Calculated properties

Ni3Ga2Al (space group No. 164); r2SCAN meta-GGA; average interband contribution to Im(ε) in the 800–2500 nm range: 2.5
SrZnSn2 (space group No. 11); r2SCAN meta-GGA; average interband contribution to Im(ε) in the 800–2500 nm range: 18
ErZn12 (space group I4/mmm); r2SCAN meta-GGA; average interband contribution to Im(ε) in the 800–2500 nm range: 44
HfCoAl3 (space group No. 62); r2SCAN meta-GGA; average interband contribution to Im(ε) in the 800–2500 nm range: 30
Zr4AgC3 (space group P63/mmc); r2SCAN meta-GGA; average interband contribution to Im(ε) in the 800–2500 nm range: 34
Sc6BiAs2P3 (space group No. 12); r2SCAN meta-GGA; average interband contribution to Im(ε) in the 800–2500 nm range: 11
Ti3NbSe8 (space group R-3m); r2SCAN+rVV10; average interband contribution to Im(ε) in the 800–2500 nm range: 13
La2PtZn4Ge3 (space group No. 115); r2SCAN meta-GGA; average interband contribution to Im(ε) in the 800–2500 nm range: 26
Tb4Co3Ga16 (space group No. 123); r2SCAN meta-GGA; average interband contribution to Im(ε) in the 800–2500 nm range: 36
HfVRh4Zn2 (space group No. 123); r2SCAN meta-GGA; average interband contribution to Im(ε) in the 800–2500 nm range: 36
LaAgAl4Ge2 (space group No. 166); r2SCAN meta-GGA; average interband contribution to Im(ε) in the 800–2500 nm range: 18
iron monogermanide (space group No. 62); r2SCAN meta-GGA; average interband contribution to Im(ε) in the 800–2500 nm range: 34
PdCuAu2 (space group No. 123); r2SCAN meta-GGA; average interband contribution to Im(ε) in the 800–2500 nm range: 16
Sr2In3Sn (space group No. 8); r2SCAN meta-GGA; average interband contribution to Im(ε) in the 800–2500 nm range: 30
Ti2PS2 (space group No. 166); r2SCAN+rVV10; average interband contribution to Im(ε) in the 800–2500 nm range: 18
Zr2SiP3 (space group No. 115); r2SCAN meta-GGA; average interband contribution to Im(ε) in the 800–2500 nm range: 19
Ag5Au2Ge (space group No. 55); r2SCAN meta-GGA; average interband contribution to Im(ε) in the 800–2500 nm range: 49
SrMo6Te8 (space group No. 148); r2SCAN+rVV10; average interband contribution to Im(ε) in the 800–2500 nm range: 7.5
ScHf2ZrP4 (space group No. 10); r2SCAN meta-GGA; average interband contribution to Im(ε) in the 800–2500 nm range: 11
ordered ZrGe0.5Si0.5 (space group No. 11); r2SCAN meta-GGA; average interband contribution to Im(ε) in the 800–2500 nm range: 40
Pt7InGe2Bi2 (space group No. 139); r2SCAN meta-GGA; average interband contribution to Im(ε) in the 800–2500 nm range: 43
BaAu3In (space group Cmcm); r2SCAN meta-GGA; average interband contribution to Im(ε) in the 800–2500 nm range: 44
V2Rh3In (space group P4/mmm); r2SCAN meta-GGA; average interband contribution to Im(ε) in the 800–2500 nm range: 54
TaPdSe5 (space group No. 63); r2SCAN+rVV10; average interband contribution to Im(ε) in the 800–2500 nm range: 22